DFT results

Ti5Ir [Cmmm]
functional: LDA
remark: doubtful: it includes the strain energy of another functional's geometry
formation enthalpy: -0.4 eV per atom

SrBiF5 [C2/c]
functional: GGA-PBEsol
formation enthalpy: -3.1 eV per atom

Nb2Co3NiSi4 [C222]
functional: r²SCAN
atomic volume: 13 Å^3/atom

Hf2Au3Ag [P4mm]
functional: PET-OMat-S (machine-learned potential)
formation enthalpy: -0.5 eV per atom

Ga2CS [P-4m2], on the lattice of Al2CS
functional: r²SCAN
remark: doubtful: two programs disagree under PBEsol
theoretical E_gap: 0.7 eV

AlB2N3 [P3m1], at 10 GPa
functional: MN12-SX
theoretical minimum direct band gap: 5.905 eV

MgAg2SnTe4 [I-4]
functional: GGA-PBEsol
lowest Γ-point phonon frequency excluding acoustic modes (imaginary reported as negative): 27.77 cm⁻¹
isotropic average of the lattice thermal conductivity tensor at 300 K: 1.525 W/(m K)
phonon thermal conductivity perpendicular to the c-axis at 300 K: 1.536 W/(m K)
lattice contribution to the c-axis thermal conductivity at 300 K: 1.503 W/(m K)
average κL at 300 K (isotopically pure): 1.532 W/(m K)

GaScIn2N4 [Cmmm]
functional: PET-OMat-S (machine-learned potential)
atomic volume: 12 Å^3/atom

Pt4Sn [I4/m]
functional: GGA-PBEsol
formation enthalpy: -0.2 eV per atom

RuPt2Li [P4/mmm]
functional: LDA
DOS within ~0.2 eV of EF: 0.940 states/eV per atom
Fermi-surface average of vF: 3.796 10⁵ m/s

RbHgScF6 [P312]
functional: N12
theoretical minimum direct band gap: 3.787 eV

AgTeF6 [Fm-3m]
functional: GGA-PBEsol
remark: without LO-TO splitting
highest-frequency Γ mode without LO–TO splitting: 457 cm⁻¹